Calculated properties

With DFT-r2SCAN, we obtain for interstitial N in monoclinic HfO2 [P21/c] (charge +3, C1 symmetry) an average distance between the defect N atom and 2 neighboring O atoms of 1.273 Å and a net μ_spin of 0 μ_B.